Ca5ZnIn4 [P4/mmm] by r²SCAN => intensity reflection coefficient at 450 nm 58 %, intensity reflection coefficient at 550 nm 57 %, intensity reflection coefficient at 633 nm 62 %, intensity reflection coefficient at 650 nm 63 %
Ca2CuIn3 [Cm] by r²SCAN => intensity reflection coefficient at 450 nm 56 %, intensity reflection coefficient at 550 nm 62 %, intensity reflection coefficient at 633 nm 61 %, intensity reflection coefficient at 650 nm 61 %
IrPdB [Fdd2] by r²SCAN => intensity reflection coefficient at 450 nm 49 %, intensity reflection coefficient at 550 nm 49 %, intensity reflection coefficient at 633 nm 52 %, intensity reflection coefficient at 650 nm 53 %
GaTh4Se3 [Pm-3m] by r2SCAN+rVV10 => intensity reflection coefficient at 450 nm 38 %, intensity reflection coefficient at 550 nm 44 %, intensity reflection coefficient at 633 nm 50 %, intensity reflection coefficient at 650 nm 51 %
Pd5AgP2 [Immm] by r²SCAN => intensity reflection coefficient at 450 nm 44 %, intensity reflection coefficient at 550 nm 54 %, intensity reflection coefficient at 633 nm 58 %, intensity reflection coefficient at 650 nm 59 %
La2Au2Sn [Immm] by r²SCAN => intensity reflection coefficient at 450 nm 48 %, intensity reflection coefficient at 550 nm 52 %, intensity reflection coefficient at 633 nm 55 %, intensity reflection coefficient at 650 nm 58 %
ordered Hf0.5Ti0.5Ru [Fm-3m] by r²SCAN => intensity reflection coefficient at 450 nm 54 %, intensity reflection coefficient at 550 nm 56 %, intensity reflection coefficient at 633 nm 56 %, intensity reflection coefficient at 650 nm 56 %
Ca2AgGe2Si [Fmmm] by r²SCAN => intensity reflection coefficient at 450 nm 49 %, intensity reflection coefficient at 550 nm 46 %, intensity reflection coefficient at 633 nm 41 %, intensity reflection coefficient at 650 nm 41 %
CaMgRu2Ge2 [P4mm] by r²SCAN => intensity reflection coefficient at 450 nm 40 %, intensity reflection coefficient at 550 nm 46 %, intensity reflection coefficient at 633 nm 49 %, intensity reflection coefficient at 650 nm 49 %
LaCu2Ag [Cmcm] by r²SCAN => intensity reflection coefficient at 450 nm 48 %, intensity reflection coefficient at 550 nm 53 %, intensity reflection coefficient at 633 nm 65 %, intensity reflection coefficient at 650 nm 67 %
SrNi2P4 [I4/mmm] by r²SCAN => intensity reflection coefficient at 450 nm 39 %, intensity reflection coefficient at 550 nm 41 %, intensity reflection coefficient at 633 nm 43 %, intensity reflection coefficient at 650 nm 42 %
La4CoBi [C2/c] by r²SCAN => intensity reflection coefficient at 450 nm 49 %, intensity reflection coefficient at 550 nm 49 %, intensity reflection coefficient at 633 nm 52 %, intensity reflection coefficient at 650 nm 52 %
LaScGa6 [P4/mmm] by r²SCAN => intensity reflection coefficient at 450 nm 70 %, intensity reflection coefficient at 550 nm 72 %, intensity reflection coefficient at 633 nm 71 %, intensity reflection coefficient at 650 nm 71 %
Nb2MoRu [P4/mmm] by r²SCAN => intensity reflection coefficient at 450 nm 58 %, intensity reflection coefficient at 550 nm 64 %, intensity reflection coefficient at 633 nm 68 %, intensity reflection coefficient at 650 nm 69 %
CeCm4O10 [I4/mmm] by r²SCAN => intensity reflection coefficient at 450 nm 16 %, intensity reflection coefficient at 550 nm 21 %, intensity reflection coefficient at 633 nm 19 %, intensity reflection coefficient at 650 nm 19 %
Hf4MoPd [P4/mmm] by r²SCAN => intensity reflection coefficient at 450 nm 55 %, intensity reflection coefficient at 550 nm 50 %, intensity reflection coefficient at 633 nm 52 %, intensity reflection coefficient at 650 nm 53 %
YCoNiB2 [I-4m2] by r²SCAN => intensity reflection coefficient at 450 nm 45 %, intensity reflection coefficient at 550 nm 44 %, intensity reflection coefficient at 633 nm 49 %, intensity reflection coefficient at 650 nm 48 %
ScCu3Al2 [P63/mmc] by r²SCAN => intensity reflection coefficient at 450 nm 56 %, intensity reflection coefficient at 550 nm 56 %, intensity reflection coefficient at 633 nm 58 %, intensity reflection coefficient at 650 nm 58 %
Zr4SiN2 [Cmcm] by r²SCAN => intensity reflection coefficient at 450 nm 43 %, intensity reflection coefficient at 550 nm 51 %, intensity reflection coefficient at 633 nm 54 %, intensity reflection coefficient at 650 nm 54 %
BaNiAs [P213] by r²SCAN => intensity reflection coefficient at 450 nm 36 %, intensity reflection coefficient at 550 nm 37 %, intensity reflection coefficient at 633 nm 46 %, intensity reflection coefficient at 650 nm 46 %
Cu2PdGeS4 [I-42m] by r²SCAN => intensity reflection coefficient at 450 nm 21 %, intensity reflection coefficient at 550 nm 21 %, intensity reflection coefficient at 633 nm 16 %, intensity reflection coefficient at 650 nm 14 %
Ag2Au3 [C2/m] by r²SCAN => intensity reflection coefficient at 450 nm 40 %, intensity reflection coefficient at 550 nm 84 %, intensity reflection coefficient at 633 nm 93 %, intensity reflection coefficient at 650 nm 93 %
Sr2PdAuN [P4/mmm] by r²SCAN => intensity reflection coefficient at 450 nm 40 %, intensity reflection coefficient at 550 nm 36 %, intensity reflection coefficient at 633 nm 41 %, intensity reflection coefficient at 650 nm 42 %
Ca2W2N5 [C2/m] by r²SCAN => intensity reflection coefficient at 450 nm 24 %, intensity reflection coefficient at 550 nm 23 %, intensity reflection coefficient at 633 nm 27 %, intensity reflection coefficient at 650 nm 27 %
Y5CTe5 [C2/m] by r2SCAN+rVV10 => intensity reflection coefficient at 450 nm 33 %, intensity reflection coefficient at 550 nm 31 %, intensity reflection coefficient at 633 nm 32 %, intensity reflection coefficient at 650 nm 32 %
ordered LaGa1.5Al2.5 [Ibam] by r²SCAN => intensity reflection coefficient at 450 nm 60 %, intensity reflection coefficient at 550 nm 60 %, intensity reflection coefficient at 633 nm 61 %, intensity reflection coefficient at 650 nm 61 %
LaIrAl11 [C2/m] by r²SCAN => intensity reflection coefficient at 450 nm 69 %, intensity reflection coefficient at 550 nm 73 %, intensity reflection coefficient at 633 nm 75 %, intensity reflection coefficient at 650 nm 75 %
SnS [Amm2] by r2SCAN+rVV10 => intensity reflection coefficient at 450 nm 46 %, intensity reflection coefficient at 550 nm 46 %, intensity reflection coefficient at 633 nm 45 %, intensity reflection coefficient at 650 nm 44 %
Ba4CaNb3O12 [Im-3m] by r²SCAN => intensity reflection coefficient at 450 nm 14 %, intensity reflection coefficient at 550 nm 13 %, intensity reflection coefficient at 633 nm 10 %, intensity reflection coefficient at 650 nm 10 %
Hf4Se [I-42d] by r²SCAN => intensity reflection coefficient at 450 nm 50 %, intensity reflection coefficient at 550 nm 53 %, intensity reflection coefficient at 633 nm 55 %, intensity reflection coefficient at 650 nm 54 %
YPd2Zn3 [P6/mmm] by r²SCAN => intensity reflection coefficient at 450 nm 38 %, intensity reflection coefficient at 550 nm 64 %, intensity reflection coefficient at 633 nm 71 %, intensity reflection coefficient at 650 nm 72 %
Nb5SiB2 [I4/mcm] by r²SCAN => intensity reflection coefficient at 450 nm 48 %, intensity reflection coefficient at 550 nm 52 %, intensity reflection coefficient at 633 nm 52 %, intensity reflection coefficient at 650 nm 53 %